Computed values

1. BaAu<sub>2</sub>Te<sub>2</sub> (space group Pnma): HSE06 calculated band-gap energy 0.88 eV
2. orthorhombic molybdenum nickel boride: PBE density 8.72 g/cm^3, E<sub>hull</sub> (compound itself excluded from the hull) -21 meV/atom, cohesive energy 6.47 eV atom⁻¹, N(E<sub>F</sub>) 0.39 per eV per atom; vs experiment: density = 8.4 g/cm³
3. ferrous perrhenate (space group C2/m): HSE06 calculated minimum direct band gap 2.71 eV, density 4.75 g/cm^3
4. molybdenum dioxydifluoride (space group R3): r2SCAN+rVV10 magnetic moment per atom 0.00 Bohr magnetons per atom
5. CaMg<sub>2</sub>Al<sub>2</sub>N<sub>4</sub> (space group P4/m): PBE shear modulus μ 34 GPa, elastic modulus (E) 94 GPa
6. YNi5Ge2Si (space group Cmcm): r2SCAN calculated band-gap energy 0.00 eV
7. Cs<sub>2</sub>MnCrS<sub>4</sub> (space group C2): r2SCAN+rVV10 calculated minimum direct band gap 0.85 eV
8. MnPtAs (space group P4/nmm): r2SCAN magnetic moment per atom 1.36 Bohr magnetons per atom